RPBE on rescaled r2SCAN geometries predicts that Cl trapped at a vacancy of Si in Ni2Si in Pnma (Cl next to 9 Ni, including the vacancy's formation, Cl taken from Cl2 gas, removed Si referred to the pure element) (remark: not checked against measurements) has an E_sol (no ZPE) of 3.80 eV and a ΔE_sol (with r2SCAN ZPE correction) of 3.82 eV.
optB86b-vdW on r2SCAN geometries predicts that Hf substituting for Al (Hf_Al) in AlCTi2 in P6_3/mmc (remark: not checked against measurements) has a solution energy of Hf relative to bulk Hf and bulk Al of 1.32 eV.
PBEsol on r2SCAN geometries predicts that Ge substituting for N (Ge_N) in AlNTi2 in P6_3/mmc (remark: not checked against measurements) has a heat of solution of germanium (references: bulk Ge, N2) of 6.35 eV.
PBEsol on r2SCAN geometries predicts that amorphous Ta36Si14N50 with one added K atom (largest-void insertion with ionic relaxation, mean of the per-site values) (remark: not checked against measurements; a learned potential made the glass; the glass settled further at some sites; an estimate, as the glass settled further at some sites) has a solution energy referenced to bulk K of 0.99 eV.
r2SCAN gives Ni on C's site in NbC in Fm-3m (remark: not checked against measurements) a heat of solution of nickel (references: bulk Ni, diamond-phase carbon) of 1.97 eV.
PBEsol on rescaled r2SCAN geometries gives interstitial H in MoSi2 in I4/mmm (most stable site, H next to 2 Si and 2 Mo, H taken from H2 gas) (remark: not checked against measurements) an E_sol (no ZPE) of 0.98 eV and a ΔE_sol (with r2SCAN ZPE correction) of 1.07 eV.
rev-vdW-DF2 on r2SCAN+rVV10 geometries predicts that one He atom in Ta3N5 with an amorphous structure (site of lowest insertion energy in one supercell, nearest atom of the unperturbed glass 2.82 Å from its center, tightest contact He–N 2.84 Å) (remark: not checked against measurements; a learned potential made the glass) has an energy of solution from the gas phase (negative if energetically favourable) of 0.00 eV.
PBEsol on r2SCAN geometries predicts that Be substituting for Ti (Be_Ti) in SiTi in Pnma (chemical-potential range limited by precipitation of the pure elements or by vacancies forming spontaneously, without other compounds as competing phases) (remark: not checked against measurements) has a defect formation energy of dissolved Be, Ti-rich chemical potentials, bulk Be reference of 3.37 eV and a defect formation energy of dissolved Be, Si-rich chemical potentials, bulk Be reference of 1.66 eV.
optB86b-vdW on r2SCAN geometries predicts that Nb substituting for Ti (Nb_Ti) in RuTi in Pm-3m (chemical-potential range limited by precipitation of the pure elements or by vacancies forming spontaneously, without other compounds as competing phases) (remark: not checked against measurements) has a defect formation energy of dissolved Nb, Ru-rich chemical potentials, bulk Nb reference of -0.53 eV and a defect formation energy of dissolved Nb, Ti-rich chemical potentials, bulk Nb reference of 1.00 eV.
PBEsol on r2SCAN geometries gives amorphous HfO2 with one added Mn atom (q = +4, EF = Eg/2 above the VBM, average of the lowest-energy sites of all cells) (remark: not checked against measurements; a learned potential made the glass; the glass settled further in some cells) a solution energy referenced to bulk Mn of 1.67 eV and a solution energy relative to an isolated Mn atom of -2.88 eV.
HSE06 on r2SCAN geometries predicts that an extra Rh atom in amorphous SiO2 with one OH group to six Si (charge 0, mean over cells' lowest sites) (remark: not checked against measurements; the glass is a bond-switching model) has a solution energy relative to an isolated Rh atom of -1.46 eV.
HSE06 on r2SCAN geometries gives an extra Rh atom in amorphous Ta2O5 (charge +3, Fermi level at mid-gap, mean over cells' lowest sites) (remark: not checked against measurements; a learned potential made the glass) a solution energy relative to an isolated Rh atom of -3.95 eV.
r2SCAN+rVV10 on r2SCAN geometries gives an extra W atom in amorphous GeSe (charge +3, Fermi level at mid-gap, mean over cells' lowest sites) (remark: not checked against measurements; a learned potential made the glass) a solution energy referenced to bulk W of 1.91 eV and a solution energy relative to an isolated W atom of -6.45 eV.
RPBE on r2SCAN geometries predicts that Sn substituting for vanadium (Sn_V) in NV in P-6m2 (chemical-potential range limited by precipitation of the pure elements or by vacancies forming spontaneously, without other compounds as competing phases) (remark: not checked against measurements) has a defect formation energy of dissolved Sn, V-rich chemical potentials, bulk Sn reference of 6.50 eV and a defect formation energy of dissolved Sn, N-rich chemical potentials, bulk Sn reference of 4.56 eV.
r2SCAN predicts that Sn substituting for Ta (Sn_Ta) in N5Ta4 in I4/m (chemical-potential range limited by precipitation of the pure elements or by vacancies forming spontaneously, without other compounds as competing phases) (remark: not checked against measurements) has a defect formation energy of dissolved Sn, Ta-rich chemical potentials, bulk Sn reference of 5.08 eV and a defect formation energy of dissolved Sn, N-rich chemical potentials, bulk Sn reference of 3.12 eV.
r2SCAN gives Ge substituting for C (Ge_C) in AlCV2 in P6_3/mmc (remark: not checked against measurements) a heat of solution of germanium (references: bulk Ge, diamond-phase carbon) of 5.12 eV.
r2SCAN gives Fe substituting for N (Fe_N) in NTa in P-62m (remark: not checked against measurements; may not be converged with the cell's size) a heat of solution of iron (references: bulk Fe, N2) of 7.00 eV.
optB86b-vdW on r2SCAN geometries predicts that Ge substituting for P (Ge_P) in MoP in P-6m2 (remark: not checked against measurements) has a solution energy of Ge relative to bulk Ge and bulk P of 1.24 eV.
RPBE on r2SCAN geometries predicts that Bi substituting for Zr (Bi_Zr) in B2Zr in P6/mmm (remark: not checked against measurements; may not be converged with the cell's size) has a solution energy of Bi relative to bulk Bi and bulk Zr of 7.99 eV.
RPBE on r2SCAN geometries gives Bi substituting for Nb (Bi_Nb) in N3Nb4 in I4/mmm (lowest-energy inequivalent site, rich limits bounded by the elemental phases or spontaneous vacancy formation, competing compounds not considered) (remark: not checked against measurements) a defect formation energy of dissolved Bi, Nb-rich chemical potentials, bulk Bi reference of 5.54 eV and a defect formation energy of dissolved Bi, N-rich chemical potentials, bulk Bi reference of 4.17 eV.
r2SCAN predicts that the bound I–vacancy pair, with the vacancy on the Ir site, in IrSi in Pnma (I coordinated by 6 Si and 4 Ir, vacancy formation energy included, I from HI releasing H2, removed Ir referenced to elemental Ir) (remark: not checked against measurements) has an E_sol (no ZPE) of 5.72 eV and an E_sol (with ZPE) of 5.74 eV.
r2SCAN gives the bound B–vacancy pair, with the vacancy on the N site, in AlN2Ti in I4_1/amd (B next to 3 Ti and 3 Al, including the vacancy's formation, B taken from α-rhombohedral B, removed N referred to the pure element) (remark: not checked against measurements) an E_sol (no ZPE) of 3.79 eV.
PBEsol on r2SCAN geometries gives Sc substituting for Hf (Sc_Hf) in CHf in Fm-3m (remark: not checked against measurements) a solution energy of Sc relative to bulk Sc and bulk Hf of 1.08 eV.
r2SCAN gives the bound P–vacancy pair, with the vacancy on the C site, in CTa in Fm-3m (phosphorus absorbed from gaseous P2 at a site bordered by 6 Ta, counting the cost of creating the vacancy by moving one C to its elemental phase) (remark: not checked against measurements) an E_sol (no ZPE) of 1.22 eV and an E_sol (with ZPE) of 1.28 eV.
r2SCAN gives Mn substituting for Ni (Mn_Ni) in Ni3Si in Pm-3m (remark: not checked against measurements) a solution energy of Mn relative to bulk Mn and bulk Ni of 0.10 eV.
PBEsol on r2SCAN geometries gives amorphous W2N with one added Ru atom (largest-void insertion with ionic relaxation, mean of the per-site values) (remark: not checked against measurements; a learned potential made the glass; an estimate, as the glass settled further at some sites) a solution energy referenced to bulk Ru of 0.41 eV.
PBE0-D3(BJ) on r2SCAN+rVV10 geometries predicts that one N2 molecule in La2Si2O7 with an amorphous structure (site of lowest insertion energy in one supercell, nearest atom of the unperturbed glass 1.54 Å from its center, tightest contact N–La 2.73 Å) (remark: not checked against measurements; a learned potential made the glass; bonds of the glass change) has an energy of solution from the gas phase (negative if energetically favourable) of 0.26 eV.
PBEsol on r2SCAN geometries gives an extra Ti atom in silicon-rich hydrogenated amorphous silicon nitride (SiN:H) with 13% H (charge +2, Fermi level at mid-gap, mean over cells' lowest sites) (remark: not checked against measurements; the glass is a bond-switching model; this method may prefer other sites) a solution energy referenced to bulk Ti of 1.52 eV and a solution energy relative to an isolated Ti atom of -4.30 eV.
RPBE on r2SCAN geometries gives Sn substituting for Ti (Sn_Ti) in Si2Ti in Cmcm (remark: not checked against measurements) a solution energy of Sn relative to bulk Sn and bulk Ti of 5.75 eV.
PBEsol on r2SCAN geometries predicts that Zn substituting for Al (Zn_Al) in AlRh in Pm-3m (chemical-potential range limited by precipitation of the pure elements or by vacancies forming spontaneously, without other compounds as competing phases) (remark: not checked against measurements) has a defect formation energy of dissolved Zn, Rh-rich chemical potentials, bulk Zn reference of -1.34 eV and a defect formation energy of dissolved Zn, Al-rich chemical potentials, bulk Zn reference of 0.60 eV.
r2SCAN gives W substituting for Al (W_Al) in AlOs in Pm-3m (remark: not checked against measurements) a solution energy of W relative to bulk W and bulk Al of 0.07 eV.
r2SCAN gives Rh substituting for N (Rh_N) in MoN in Pnma (chemical-potential range limited by precipitation of the pure elements or by vacancies forming spontaneously, without other compounds as competing phases) (remark: not checked against measurements; the perfect host can distort, which makes this less sure) a defect formation energy of dissolved Rh, Mo-rich chemical potentials, bulk Rh reference of 4.96 eV and a defect formation energy of dissolved Rh, N-rich chemical potentials, bulk Rh reference of 5.98 eV.